Computed values

According to DFT-HSE06, Cs2Ni(CN)4 (I4/mcm, #140) has a computed direct gap E_g^dir of 2.98 eV and a computed band-gap energy (incl. SOC) of 2.98 eV. According to DFT-HSE06, ordered Cd0.5Zn0.5Te (R3m, #160) has a computed direct gap E_g^dir of 1.69 eV and a computed band-gap energy (incl. SOC) of 1.38 eV. According to DFT-r2SCAN, RbAgZrTe2S (P2_1/m, #11) has a computed direct gap E_g^dir of 0.42 eV. According to DFT-r2SCAN, lead aluminate (Cmcm, #63) has a computed direct gap E_g^dir of 3.68 eV.